DFT results

| Compound | Case | Functional | Remark | Result |
|---|---|---|---|---|
| InGaZnO4 (R3m) with F on 1.56% of the O sites (7.7×10²⁰ cm⁻³) | crystal with Ga and Zn in separate layers, periodic array of neutral dopants, site beside 1 Ga and 3 Zn, at the undoped r2SCAN lattice, site symmetry 3m, no spin-orbit coupling | r2SCAN | the same calculation in HSE06 missed its lab check; another form is close in energy, and other methods may prefer it | Moss–Burstein shift from rigid-band filling of the pure host to the same electron concentration 1.005 eV; optical mass m_opt of the unperturbed host bands filled to the same electron concentration 0.391 mₑ; unscreened plasma energy E_p for an equal density of conduction electrons in the frozen band structure of the undoped crystal 1.64 eV |
| InAs (F-43m) with Ge on 6.25% of the As sites (1.1×10²¹ cm⁻³) | periodic array of neutral dopants, at the undoped r2SCAN+rVV10 lattice, no spin-orbit coupling | r2SCAN | the same calculation in HSE06 missed its lab check | band-filling shift of the absorption edge for as many holes in the rigid bands of the dopant-free host 0.555 eV; m_opt (pristine host, rigid-band model, equal hole density) 0.499 mₑ; unscreened free-carrier plasma energy from rigid emptying of the undoped host's valence bands to the same hole concentration 1.75 eV |
| monoclinic β polymorph of Ga₂O₃ (C2/m) with Ga-site Zr doping (site fraction 8.33%, dopant density 3.2×10²¹/cm³) | periodic array of neutral dopants, site beside 6 O, at the undoped r2SCAN lattice, no spin-orbit coupling | r2SCAN | the same calculation in HSE06 missed its lab check | Moss–Burstein shift from rigid-band filling of the pure host to the same electron concentration 1.910 eV; optical mass m_opt of the unperturbed host bands filled to the same electron concentration 0.593 mₑ; unscreened plasma energy E_p for an equal density of conduction electrons in the frozen band structure of the undoped crystal 2.72 eV |
| monoclinic β polymorph of Ga₂O₃ (C2/m) with O-site Cl doping (site fraction 5.56%, dopant density 3.2×10²¹/cm³) | periodic array of neutral dopants, site beside 3 Ga (1 of them tetrahedral), at the undoped r2SCAN lattice, no spin-orbit coupling | TASK on r²SCAN geometries | the same calculation in HSE06 missed its lab check | Moss–Burstein shift from rigid-band filling of the pure host to the same electron concentration 1.821 eV; optical mass m_opt of the unperturbed host bands filled to the same electron concentration 0.597 mₑ; unscreened plasma energy E_p for an equal density of conduction electrons in the frozen band structure of the undoped crystal 2.71 eV |
| hexagonal ZnO (P63mc) with Al substituting for 6.25% of the Zn atoms (2.6×10²¹ cm⁻³) | periodic array of neutral dopants, at the undoped r2SCAN lattice, no spin-orbit coupling | TASK on r²SCAN geometries | the same calculation in HSE06 missed its lab check | Moss–Burstein shift from rigid-band filling of the pure host to the same electron concentration 1.948 eV; optical mass m_opt of the unperturbed host bands filled to the same electron concentration 0.559 mₑ; unscreened plasma energy E_p for an equal density of conduction electrons in the frozen band structure of the undoped crystal 2.55 eV |
| W-doped InGaZnO₄ (R3m, 25% of In sites substituted, 3.1×10²¹ cm⁻³) | crystal with Ga and Zn in separate layers, periodic array of neutral dopants, at the undoped r2SCAN lattice, no spin-orbit coupling | LAK on r²SCAN geometries | the same calculation in HSE06 missed its lab check; dopant states pin the Fermi level, so the carrier count is an estimate | Moss–Burstein shift from rigid-band filling of the pure host to the same electron concentration 0.684 eV; optical mass m_opt of the unperturbed host bands filled to the same electron concentration 0.345 mₑ; unscreened plasma energy E_p for an equal density of conduction electrons in the frozen band structure of the undoped crystal 1.26 eV |
| hexagonal ZnO (P63mc) with Hf substituting for 2.78% of the Zn atoms (1.2×10²¹ cm⁻³) | periodic array of neutral dopants, at the undoped r2SCAN lattice, no spin-orbit coupling | TASK on r²SCAN geometries | the same calculation in HSE06 missed its lab check | Moss–Burstein shift from rigid-band filling of the pure host to the same electron concentration 1.836 eV; optical mass m_opt of the unperturbed host bands filled to the same electron concentration 0.543 mₑ; unscreened plasma energy E_p for an equal density of conduction electrons in the frozen band structure of the undoped crystal 2.44 eV |
| heavily doped Ge (Fd-3m) with Bi substituting for 1.85% of the host atoms (8.1×10²⁰ cm⁻³) | periodic array of neutral dopants, at the undoped r2SCAN lattice, no spin-orbit coupling, conduction band edge taken at L | TASK on r²SCAN geometries | the same calculation in HSE06 missed its lab check; the sampled k-points may miss some valleys | shift of the absorption edge to higher energy in the dopant-free host with the same number of extra electrons in jellium 0.564 eV; conductivity effective mass of the undoped host with an equal electron concentration in jellium 0.170 mₑ; bare plasma energy of the jellium-doped host at the same electron density 2.56 eV |
| Cd-doped GaAs (F-43m, 6.25% of Ga sites substituted, 1.4×10²¹ cm⁻³) | periodic array of neutral dopants, at the undoped r2SCAN lattice, no spin-orbit coupling | r2SCAN | the same calculation in HSE06 missed its lab check | blue shift of the absorption edge 0.561 eV; hole optical effective mass 0.455 mₑ; unscreened free-carrier plasma energy 2.04 eV |
| heavily doped Ge (Fd-3m) with Al substituting for 0.781% of the host atoms (3.4×10²⁰ cm⁻³) | periodic array of neutral dopants, at the undoped r2SCAN lattice, no spin-orbit coupling, conduction band edge taken at L | LAK on r²SCAN geometries | the same calculation in HSE06 missed its lab check | blue shift of the absorption edge 0.386 eV; hole optical effective mass 0.282 mₑ; unscreened free-carrier plasma energy 1.29 eV |
| β-Ga2O3 (C2/m) with Hf on 2.5% of the Ga sites (9.5×10²⁰ cm⁻³) | periodic array of neutral dopants, site beside 6 O, at the undoped r2SCAN lattice, no spin-orbit coupling | HSE06 on r²SCAN geometries | this method missed its lab check | Moss–Burstein shift from rigid-band filling of the pure host to the same electron concentration 1.058 eV; optical mass m_opt of the unperturbed host bands filled to the same electron concentration 0.413 mₑ; unscreened plasma energy E_p for an equal density of conduction electrons in the frozen band structure of the undoped crystal 1.78 eV |
| InGaZnO4 (R3m) with Ti on 6.25% of the In sites (7.7×10²⁰ cm⁻³) | crystal with Ga and Zn in separate layers, periodic array of neutral dopants, at the undoped r2SCAN lattice, no spin-orbit coupling | TASK on r²SCAN geometries | the same calculation in HSE06 missed its lab check; dopant states pin the Fermi level, so the carrier count is an estimate | Moss–Burstein shift from rigid-band filling of the pure host to the same electron concentration 0.765 eV; optical mass m_opt of the unperturbed host bands filled to the same electron concentration 0.376 mₑ; unscreened plasma energy E_p for an equal density of conduction electrons in the frozen band structure of the undoped crystal 1.41 eV |
| Si-doped GaAs (F-43m, 6.25% of As sites substituted, 1.4×10²¹ cm⁻³) | periodic array of neutral dopants, at the undoped r2SCAN lattice, no spin-orbit coupling | LAK on r²SCAN geometries | the same calculation in HSE06 missed its lab check | blue shift of the absorption edge 0.603 eV; hole optical effective mass 0.444 mₑ; unscreened free-carrier plasma energy 2.06 eV |
| tungsten-doped SnO₂ (P42/mnm) with [W_Sn] = 5.7×10²⁰ cm⁻³ (2.08% of that sublattice) | periodic array of neutral dopants, at the undoped r2SCAN lattice, no spin-orbit coupling | r2SCAN | the same calculation in HSE06 missed its lab check | Moss–Burstein shift from rigid-band filling of the pure host to the same electron concentration 1.027 eV; optical mass m_opt of the unperturbed host bands filled to the same electron concentration 0.344 mₑ; unscreened plasma energy E_p for an equal density of conduction electrons in the frozen band structure of the undoped crystal 1.52 eV |
| C-doped InAs (F-43m, 6.6×10²⁰ cm⁻³, 3.7% of As sites substituted) | periodic array of neutral dopants, at the undoped r2SCAN+rVV10 lattice, no spin-orbit coupling | r2SCAN | the same calculation in HSE06 missed its lab check | band-filling shift of the absorption edge for as many holes in the rigid bands of the dopant-free host 0.431 eV; m_opt (pristine host, rigid-band model, equal hole density) 0.478 mₑ; unscreened free-carrier plasma energy from rigid emptying of the undoped host's valence bands to the same hole concentration 1.38 eV |
| heavily doped Ge (Fd-3m) with As substituting for 0.781% of the host atoms (3.4×10²⁰ cm⁻³) | periodic array of neutral dopants, at the undoped r2SCAN lattice, no spin-orbit coupling, conduction band edge taken at L | TASK on r²SCAN geometries | the same calculation in HSE06 missed its lab check; the sampled k-points may miss some valleys | shift of the absorption edge to higher energy in the dopant-free host with the same number of extra electrons in jellium 0.370 eV; conductivity effective mass of the undoped host with an equal electron concentration in jellium 0.149 mₑ; bare plasma energy of the jellium-doped host at the same electron density 1.78 eV |